Calculated properties

HSE06 predicts that TiPd₉Al₂ in P4/mmm has a density of states within about 0.4 eV of the Fermi level of 0.446 states/eV per atom.
MACE-MPA-0 (machine-learned potential) predicts that TaVMnOs in I4/mmm has a shear modulus (Hill average) of 77.80 GPa, a Young's modulus (Hill average) of 211.9 GPa, a highest zone-centre vibration of the computed cell of 256.1 cm⁻¹, an energy of mixing from Ta2MnOs and V2MnOs in the P4/mmm structure of 63.90 meV/atom, a Poisson's ratio (Hill average) of 0.362 and a longitudinal speed of sound in a polycrystal of 5.060 km/s.
r2SCAN gives Nb substituting for Ti in C15 TiCo2 in Fd-3m (1 in 8) a substitution energy of 0.48 eV.
vdW-DF-cx gives Ta-site Re (7-fold site) in Ta₃B₄ in Immm (1 in 15) (remark: doubtful: it includes the strain energy of another functional's geometry) a substitution energy of 1.53 eV.
r2SCAN predicts that Au substituting for Sn in Ni3Sn in P63/mmc (1 in 6) has a lattice constant a of 5.241 Å, a lattice constant c of 4.197 Å, a mean distance from the doped site to its 12 nearest neighbours of 2.623 Å and a change in volume per atom of -0.438 %.
HSE06 predicts that a (010)-oriented GdScO₃ surface in P2₁/m (7.7 Å film) has a largest spin moment on one atom of 6.920 μB.
PBEsol predicts that Ni-site Ga in D011 NiAl₃ (1 in 8) has a density of states within about 0.4 eV of the Fermi level of 0.279 states/eV per atom.
LDA gives In substituting for Si in CdSiAs2 in P-4m2 (1 in 8) a density of states within about 0.4 eV of the Fermi level of 0.260 states/eV per atom.
HSE06 predicts that Cu-site Ag in CuSiO₃ in Pmma (1 in 8) (remark: not the ground state; doubtful: it includes the strain energy of another functional's geometry) has a substitution energy of 2.39 eV.
PBEsol+SOC gives CrMnFeNi₅ in Immm (remark: doubtful) a net magnetic moment of 0.68 μB per atom.
N12 gives a (100)-oriented Ni₄Cu₃Al surface in I4/mmm (9.0 Å film) a work function of 4.43 eV.
LDA gives a (100)-oriented KRh₂P₂ surface in I4/mmm (7.8 Å film) a work function of 4.55 eV.